First-principles data

## gaseous Sn(vinyl), name: vinyltin
ωB97M-V without VV10//ωB97X-D3(BJ) results
permanent electric dipole moment: 0.53 D

## reduced-density amorphous InGaZnO₄ (ρ = 5.53 g cm⁻³), O atom (bonded to 3 Ga at 1.84 to 2.06 Å), pristine, quenched model 5
LAK on r2SCAN geometries results
remark: such values missed their lab check; a learned potential made the glass
¹⁷O quadrupole coupling C_Q (eQV_zz/h): 4.43 MHz